Computed values

Hf2Sn2S3Se5, 2D form by DFT-HSE06 (remark: doubtful) -> ionization potential (IP) 6.5 eV
SnS2, 2D form, +4.5% equibiaxial in-plane strain by PBEsol+D3(BJ) -> ionization potential (IP) 6.9 eV
WTe2, 2D form by DFT-PBE -> ionization potential (IP) 4.7 eV
SnGeSb4Se8, 2D form by DFT-PBEsol -> ionization potential (IP) 5.1 eV
GeTe, 2D form by DFT-HSE06 -> ionization potential (IP) 4.4 eV
BiInSe2Te, sheet by DFT (LDA) (remark: doubtful) -> ionization potential (IP) 6.2 eV
GeSb2STe3, 2D form, ΔL/L0 = +3% along the in-plane direction orthogonal to a shortest lattice vector, other dimensions clamped by DFT-PBEsol (remark: doubtful) -> ionization potential (IP) 5.1 eV
GeSb2Se4, 2D form by DFT-PBE (remark: doubtful) -> ionization potential (IP) 4.8 eV
SnSSe, sheet by DFT-PBEsol (remark: doubtful) -> ionization potential (IP) 6.3 eV
WS2, 2D form, -2% equibiaxial in-plane strain by PBEsol+SOC -> ionization potential (IP) 5.5 eV
SnPtS4, 2D form by DFT-PBE -> ionization potential (IP) 6.1 eV
CuInP2Se6, 2D form, uniaxially strained by +2% along a shortest lattice vector, transverse dimensions unchanged by DFT-PBEsol -> ionization potential (IP) 5.1 eV
Hf2S2SeTe, 2D form by DFT-r2SCAN -> ionization potential (IP) 5.0 eV
Bi2As2SeTe5, 2D form, lattice parameters set to Bi2Sb2SeTe5 values by optB86b-vdW (remark: doubtful) -> ionization potential (IP) 5.2 eV
GeSb2SeTe3, 2D form by DFT-r2SCAN (remark: doubtful) -> ionization potential (IP) 4.8 eV
WMoSe3Te, 2D form by DFT-HSE06 (remark: doubtful) -> ionization potential (IP) 5.7 eV
CuI, sheet by PBEsol+D3(BJ) -> ionization potential (IP) 4.6 eV
ordered MoS0.5Se1.5, 2D form, +0.8% uniaxial strain along the shortest lattice vector by DFT (LDA) (remark: doubtful) -> ionization potential (IP) 5.4 eV
SnSe2, sheet by DFT-HSE06 -> ionization potential (IP) 6.6 eV
MnCl2, 2D form by revPBE (remark: not the ground state) -> ionization potential (IP) 6.4 eV
Sc2As2SeS3Te2, 2D form, lattice parameters set to Sc2Sb2SeS3Te2 values by RPBE (remark: doubtful) -> ionization potential (IP) 5.9 eV
InS, 2D form by DFT (LDA) -> ionization potential (IP) 6.6 eV
NbS2I2, sheet by HSE06@PBE -> ionization potential (IP) 5.8 eV
TeI, 2D form by WC -> ionization potential (IP) 5.4 eV